compound & space group & theory & formation enthalpy [eV/atom] \\
\hline
SnTiO3 & Amm2 & PBEsol & -2.4 \\